First-principles data

* 2H-CuScO2 (P63/mmc), Sm on Cu's site, in the growth that favours it most: r2SCAN with HSE06 band edges formation energy (charge +2, Fermi level at VBM) 0.69 eV
* LiNbO3-type zinc metastannate, Cr at the Sn position (Cr_Sn), defect formation energy minimized over growth conditions: r2SCAN with HSE06 band edges formation energy (charge +1, Fermi level at VBM) -0.28 eV, formation energy (charge 0, Fermi level at VBM) 1.20 eV
* triclinic magnesium pyrovanadate, Mo at the vanadium position (Mo_V), 2i site, fractional coordinates 0.46, 0.15, 0.36, growth regime where this defect forms most readily: r2SCAN with HSE06 band edges (remark: further charges may be stable) formation energy (charge +1, Fermi level at VBM) -2.71 eV, formation energy (charge 0, Fermi level at VBM) 0.56 eV
* La₄Zr₃O₁₂ (P1, triclinic), Nb at the Zr position (Nb_Zr), Wyck. 1a, frac. coords. 0.72 0.41 0.88, most defect-favoring growth limit: r2SCAN with HSE06 band edges formation energy (charge +1, Fermi level at VBM) -3.48 eV, formation energy (charge 0, Fermi level at VBM) 0.69 eV, formation energy (charge -1, Fermi level at VBM) 5.35 eV, formation energy (charge -2, Fermi level at VBM) 10.12 eV, formation energy (charge -3, Fermi level at VBM) 14.96 eV
* Nb₂OF₈ (P2/c, monoclinic), F self-interstitial (Fᵢ), defect formation energy minimized over growth conditions: r2SCAN+rVV10 with HSE06 band edges formation energy (charge +1, Fermi level at VBM) 0.43 eV
* Nb₂O₂(SO₄)₃ (Pna2₁, orthorhombic), W at the Nb position (W_Nb), Wyck. 4a, frac. coords. 0.06 0.12 0, most defect-favoring growth limit: r2SCAN with HSE06 band edges formation energy (charge +1, Fermi level at VBM) -2.46 eV, formation energy (charge 0, Fermi level at VBM) 0.60 eV, formation energy (charge -1, Fermi level at VBM) 5.40 eV
* Sr₂Sb₂O₂Se₃ (C2/m, monoclinic), F at the O position (F_O), defect formation energy minimized over growth conditions: r2SCAN with HSE06 band edges (remark: further charges may be stable; By its imaginary polar vibration the perfect crystal would distort at 0 K, and these numbers are for the undistorted form) formation energy (charge +1, Fermi level at VBM) 0.42 eV
* hafnium germanate (HfGeO₄) (I4₁/a, tetragonal), Tb at the Hf position (Tb_Hf), defect formation energy minimized over growth conditions: r2SCAN with HSE06 band edges formation energy (charge 0, Fermi level at VBM) 1.93 eV, formation energy (charge -1, Fermi level at VBM) 2.86 eV
* YSc₃Se₆ (P2₁/m, monoclinic), Y self-interstitial (Yᵢ), defect formation energy minimized over growth conditions: r2SCAN with HSE06 band edges (remark: further charges may be stable) formation energy (charge +3, Fermi level at VBM) -2.57 eV
* hafnium oxide (HfO₂) (P4₂/nmc, tetragonal), N at the O position (N_O), defect formation energy minimized over growth conditions: r2SCAN with HSE06 band edges (remark: further charges may be stable) formation energy (charge +3, Fermi level at VBM) -4.20 eV, formation energy (charge +2, Fermi level at VBM) -2.15 eV, formation energy (charge +1, Fermi level at VBM) -0.25 eV, formation energy (charge 0, Fermi level at VBM) 2.63 eV, formation energy (charge -1, Fermi level at VBM) 4.37 eV
* magnesium orthosilicate (Mg₂SiO₄) (P3̄m1, trigonal), F at the O position (F_O), 6i site, fractional coordinates 0.19, 0.81, 0.22, growth regime where this defect forms most readily: r2SCAN with HSE06 band edges formation energy (charge +1, Fermi level at VBM) -2.65 eV, formation energy (charge 0, Fermi level at VBM) 2.65 eV, formation energy (charge -1, Fermi level at VBM) 7.72 eV
* Ba₄Sb₆O₁₉ (I23, cubic), Nd at the Ba position (Nd_Ba), defect formation energy minimized over growth conditions: r2SCAN with HSE06 band edges (remark: further charges may be stable) formation energy (charge +1, Fermi level at VBM) -0.83 eV, formation energy (charge 0, Fermi level at VBM) 1.89 eV
* K₆Si₂O₇ (P2₁/c, monoclinic), Cl at the O position (Cl_O), at (0.43, 0.66, 0.63), Wyckoff 4e, for the growth condition that minimizes the defect's E_f: r2SCAN with HSE06 band edges formation energy (charge +1, Fermi level at VBM) -1.36 eV
* rutile tin dioxide (P4₂/mnm, tetragonal), W at the Sn position (W_Sn), defect formation energy minimized over growth conditions: r2SCAN with HSE06 band edges (remark: further charges may be stable) formation energy (charge +2, Fermi level at VBM) -4.72 eV
* SrGa2Ge2O8 (P21/c), N on O's site, site 4e at 0.26 0.63 0.0, in the growth that favours it most: r2SCAN with HSE06 band edges (remark: further charges may be stable) formation energy (charge +2, Fermi level at VBM) 0.53 eV
* Ba₂LaTaO₆ (P2₁/c, monoclinic), W at the Ta position (W_Ta), defect formation energy minimized over growth conditions: r2SCAN with HSE06 band edges (remark: further charges may be stable) formation energy (charge +1, Fermi level at VBM) -3.37 eV, formation energy (charge 0, Fermi level at VBM) 0.64 eV, formation energy (charge -1, Fermi level at VBM) 5.07 eV, formation energy (charge -2, Fermi level at VBM) 9.79 eV, formation energy (charge -3, Fermi level at VBM) 15.77 eV
* rock-salt BaO (Fm-3m), Cl on O's site, in the growth that favours it most: r2SCAN with HSE06 band edges (remark: further charges may be stable) formation energy (charge +1, Fermi level at VBM) -2.21 eV, formation energy (charge 0, Fermi level at VBM) 1.12 eV
* AgMoO₂(PO₄) (P2₁/c, monoclinic), Cd at the Ag position (Cd_Ag), at (0.37, 0.7, 0.86), Wyckoff 4e, for the growth condition that minimizes the defect's E_f: r2SCAN with HSE06 band edges (remark: further charges may be stable) formation energy (charge 0, Fermi level at VBM) 0.75 eV
* CaGeO3 perovskite (Pnma), Cl on O's site, site 4c at 0.49 0.25 0.57, in the growth that favours it most: r2SCAN with HSE06 band edges (remark: further charges may be stable) formation energy (charge +1, Fermi level at VBM) 0.42 eV
* wolframite-type scandium niobate (P2/c, monoclinic), O self-interstitial (Oᵢ), defect formation energy minimized over growth conditions: r2SCAN with HSE06 band edges formation energy (charge +2, Fermi level at VBM) 0.54 eV
* monoclinic bismuth titanate, Nb at the Ti position (Nb_Ti), Wyck. 2a, frac. coords. 0.83 0.25 0.49, most defect-favoring growth limit: r2SCAN with HSE06 band edges (remark: further charges may be stable) formation energy (charge +1, Fermi level at VBM) -2.25 eV
* BaGeTeO₆ (P312, trigonal), O self-interstitial (Oᵢ), defect formation energy minimized over growth conditions: r2SCAN with HSE06 band edges formation energy (charge +2, Fermi level at VBM) -0.16 eV, formation energy (charge +1, Fermi level at VBM) 0.84 eV
* barium hexafluorohafnate (BaHfF₆) (Cmme, orthorhombic), Al at the Hf position (Al_Hf), defect formation energy minimized over growth conditions: r2SCAN with HSE06 band edges (remark: further charges may be stable) formation energy (charge 0, Fermi level at VBM) 1.41 eV, formation energy (charge -1, Fermi level at VBM) 4.71 eV
* Hf₃O₃N₂ (Cmcm, orthorhombic), O vacancy defect (Vac_O), 8f (0, 0.04, 0.12), growth conditions giving the lowest defect formation energy: r2SCAN with HSE06 band edges (remark: further charges may be stable) formation energy (charge +2, Fermi level at VBM) -2.69 eV, formation energy (charge +1, Fermi level at VBM) -0.58 eV, formation energy (charge 0, Fermi level at VBM) 2.15 eV, formation energy (charge -1, Fermi level at VBM) 6.29 eV